Simulation summary

## SiO₂/Si(001) interface, Si dangling bond (backed by three Si, a model of the Pb1 centre) with added S near the interface, 0.7 Å deep in Si, measured from interface 2
HISS results
remark: one site in one model; shallow levels aren't counted; a lower structure may be missing; the passivant also bonds to other atoms
stable charge with the Fermi level at the VBM of Si: 1 e
stable charge with the Fermi level at the CBM of Si: -1 e